iridium monosilicide (IrSi) (Pnma), P at a vacancy trap on the Ir sublattice, P with 5 Ir neighbors, one Si vacates its site to form the antisite Si_Ir
functional: r²SCAN
shortest P-Ir distance: 2.30 Å
distance of P from the nearest ideal Si site (a vacated one): 0.37 Å